Density: calculated and measured

ThOTe (P4/nmm)
- calculated, HSE06+D3: 10.09 g/cm³
- calculated, LDA: 10.09 g/cm³
- calculated, r2SCAN+D4: 9.53 g/cm³
- calculated, PBE: 9.46 g/cm³
- calculated, rev-vdW-DF2: 9.63 g/cm³
- calculated, HSE06: 8.5 g/cm³
- calculated, r2SCAN: 8.52 g/cm³
- calculated, PBEsol: 9.89 g/cm³
- expt.: 9.72 g/cm³ (PbFCl type, X-ray density, X-ray diffraction)

TaN (P6/mmm)
- calculated, r2SCAN: 14.07 g/cm³
- calculated, PBE: 13.86 g/cm³
- expt.: 14.34 g/cm³ (B35 type)

IrSb3 (Im-3)
- calculated, r2SCAN+rVV10: 9.23 g/cm³
- calculated, r2SCAN: 9.128 g/cm³
- calculated, PBE: 8.948 g/cm³
- expt.: 9.35 g/cm³ (skutterudite)
- expt.: 9.32 g/cm³ (300 K)

Eu5In2Sb6 (Pbam)
- calculated, r2SCAN+rVV10: 6.97 g/cm³
- expt.: 6.77 g/cm³ (orthorhombic, X-ray density)

fluorite PaO2
- calculated, r2SCAN: 10.87 g/cm³
- calculated, PBE: 10.77 g/cm³
- calculated, PBEsol: 11.14 g/cm³
- expt.: 10.45 g/cm³ (298 K)
- expt.: 10.472 g/cm³ (fcc)

cubic Mn2O3
- calculated, PBEsol: 5.079 g/cm³
- calculated, r2SCAN+U: 4.95 g/cm³
- calculated, r2SCAN: 5.02 g/cm³
- expt.: 5.032 g/cm³ (bixbyite, Tl2O3 type, 298 K, X-ray density)
- expt.: 4.89 g/cm³ (α, 298 K)
- expt.: 5 g/cm³ (cubic, 298 K)

Cd3Al2Ge3O12 (Ia-3d)
- calculated, r2SCAN+rVV10: 6.08 g/cm³
- calculated, r2SCAN: 6.02 g/cm³
- expt.: 5.97 g/cm³ (garnet, powder, buoyancy in n-octane)

LaI3 (Cmcm)
- calculated, r2SCAN+D3(BJ): 5.469 g/cm³
- calculated, HSE06+D3: 5.89 g/cm³
- calculated, r2SCAN+D4: 5.39 g/cm³
- calculated, r2SCAN: 5.2 g/cm³
- calculated, PBEsol: 5.61 g/cm³
- calculated, r2SCAN+rVV10: 5.52 g/cm³
- expt.: 5.63 g/cm³
- expt.: 5.6 g/cm³ (orthorhombic, 298 K)